- Sr4In2N (I41/amd): G₀W₀@r²SCAN G0W0 electron lifetime at 2 eV 6.4 fs, inelastic mean free path (IMFP) of 2 eV electrons from G₀W₀ 1.8 nm, inelastic mean free path (IMFP) of 5 eV electrons from G₀W₀ 0.4 nm, inelastic lifetime τ of 2 eV holes in the G0W0 approximation 3.7 fs, G0W0 hole inelastic mean free path at 2 eV 1.0 nm
- rhombohedral Bi3Se4 (R-3m, #166), (0001) slab: r²SCAN+rVV10 electron work function 4.68 eV
- Ag4Au3Ga (I4/mmm): r²SCAN+rVV10 a-axis plasma frequency 7.43 eV, b-axis plasma energy ħω_p 7.43 eV, plasma energy along the c direction 5.54 eV, maximum plasma frequency over all directions 7.43 eV
- cubic ordered Ge0.125Si0.875 (P-43m, #215), (211) slab: r2SCAN surface energy per unit area 1.54 J m-2